First-principles data

| Compound | Symmetry | Theory | Formation energy [eV per atom] |
|---|---|---|---|
| Li8OBr3Cl3 | #166 | r2SCAN | -1.89 |